Calculated properties

According to r²SCAN+rVV10, Li2H2SeS (Pma2, #28) has a magnetic moment of 0.0 μB per atom.